## Ba2HfVS6 (space group P-3m1, trigonal)
PET-OMat-S (machine-learned potential) results
atomic volume: 24.1 Å^3/atom